Computed values

[transition-state theory on optB88-vdW//r2SCAN+rVV10] clean Co(0001) surface, MoO2Cl2 adsorbed on a full inhibitor layer of acetic acid (bound by AcOH → C2H3O2* + ½ H2; 6.8 per nm²), less one molecule per cell,, 1.47 nm² cell, gas at 10 Pa (remark: not checked against measurements; the inhibitors move aside, over an unknown barrier; with estimated vibrations): log10 of the equilibrium fractional coverage by the intact molecule, ignoring reactions (400 °C) = -3.7
[DFT (LDA)] polar orthorhombic (Pca21) ZrO₂ with Y on 3.12% of the cation sites and Nb on 3.12% of the cation sites, stress-free, one quasi-random Zr30YNbO64 cell, single domain, axis 1 the long one and 3 along the polarization as counted from fluorite (remark: not checked against measurements): piezoelectric constant e33 = -1.80 C/m², piezoelectric constant e31 = -1.30 C/m², piezoelectric constant e32 = -1.73 C/m², piezoelectric constant e15 = -0.19 C/m², piezoelectric constant e24 = 0.80 C/m²
[scalar-relativistic r2SCAN] an isolated pair of neutral Ga and Rh atoms, lowest electronic state found: highest occupied orbital energy (0.3 Å apart) = -4.29 eV, highest occupied orbital energy (0.35 Å apart) = -4.76 eV, highest occupied orbital energy (0.4 Å apart) = -5.21 eV, highest occupied orbital energy (0.45 Å apart) = -5.63 eV, highest occupied orbital energy (0.5 Å apart) = -4.49 eV, highest occupied orbital energy (0.6 Å apart) = -4.64 eV
[DFT-r2SCAN] 4H-carborundum, F substituting for C complexed with a C-on-Si antisite, 4H polytype, charge -1, Cs symmetry, local vibrational mode: the only one, mostly of atoms other than the defect's C and F, in a phonon gap (remark: its lab check passed, but had no case like this): isotope shift of the harmonic wavenumber (¹³C in place of ¹²C at the defect's C) = -1.0 cm-1
[r2SCAN+rVV10] single Ru atom adsorbed on Os(0001) (remark: this method missed its lab check on metal adatoms; functionals disagree on its spin): adsorption energy from the free atom (negative if bound) = -5.634 eV
[optB88-vdW//rev-vdW-DF2] SiHF₃* → SiHF₂* + F* on Mo(110) (remark: the same calculation in rev-vdW-DF2 missed its lab check; the path may rise further; it probably has a faster way to split; only an estimate, as no saddle converged): activation barrier from the adsorbed reactant = 0.10 eV, energy of the transition state relative to the gas-phase reactant = -0.19 eV
[optB88-vdW//rev-vdW-DF2] Zn(C₂H₅)(a) + RuOF₄(a) → Zn(C₂H₅)F(a) + RuOF₃(a) on a Ru(0001) surface (remark: the same calculation in rev-vdW-DF2 missed its lab check; a lower minimum lies just before the saddle): activation barrier from the separately adsorbed reactants = 0.11 eV
[r2SCAN ΔSCF on r2SCAN+rVV10 geometries] Si₃N₄(0001) (β phase, NH₂: 6.0 nm⁻², NH: 6.0 nm⁻²), O atom (in C10H14IrO4; bonded to C and Ir; one of 4 alike) of the adsorbed product of the step N-H* + Ir(acac)3 → N-Ir(acac)2* + Hacac, coverage 0.67 per nm² (remark: its lab check passed, but had no case like this; the product may have lower forms; less sure, as electrons probably drifted into a level that the hole pulls down): core-level O 1s binding energy (from the vacuum level of the adsorbate-free surface, calibrated to one measured line) = 536.01 eV